First-principles data

1. trigonal MoSTe (P-3m1, no. 164), neutral V_S defect, (0001) biaxial strain ε = +3% (indexed on the ordered crystal's axes), 24 atoms per cell, elemental reference states: MACE-MPA-0 (machine-learned potential) (remark: doubtful: it includes the strain energy of another functional's geometry) formation enthalpy 2.77 eV
2. Hf2TiC3 (I4/mmm), neutral C vacancy (next to 2 Hf and 4 Ti), 30-atom cell, from the pure elements: PET-OMAD-S (machine-learned potential) formation enthalpy 0.71 eV